Simulation summary

Compound, Case, Method, Remark, Result
non-crystalline InGaZnO4 formed by cooling at 3 kelvin per picosecond, "Ga atom (bonded to 4 O at 1.80 to 1.89 Å), defect-free, quenched sample 8", r²SCAN, "such values missed their lab check; a learned potential made the glass; the sign means little, as η is near 1", gallium-71 quadrupolar coupling C_Q -14.6 MHz; electric-field-gradient (EFG) asymmetry η 0.99
α-cristobalite SiO2(101) slab with single (Q3) silanols at a coverage of 4.9 nm⁻², "Si atom (in C2H8NSi; bonded to 2 H and N, and to O of the surface) of the adsorbed product of the step O-SiH(NMe2)2* → O-SiH2(NMe2)* + MeN=CH2 (earlier: SiH(NMe2)3 binds at O-H and loses NMe2 as HNMe2), coverage 0.61 per nm²", r2SCAN ΔSCF on r2SCAN+rVV10 geometries, "its lab check passed, but had no case like this; the product may have lower forms", "BE(Si 2p3/2) relative to E_vac of the surface prior to adsorption (single-line experimental calibration) 107.55 eV; XPS chemical shift of Si 2p3/2 from the substrate component -1.09 eV; Si 2p3/2 core-level shift excluding final-state screening, relative to the same line of the substrate -0.98 eV; Si 2p3/2 final-state shift vs. the substrate line -0.11 eV"